Calculated properties

Task: estimate the r²SCAN+rVV10 result for rhombohedral CdNa₄As₂ (R3̄m).
Answer: formation energy -0.5 eV/atom